- Ba₂YAuO₆ [Fm3̄m], neutral V_O, 40-atom supercell, referenced to the pure elements: SevenNet-0 (machine-learned potential) defect formation energy 0.78 eV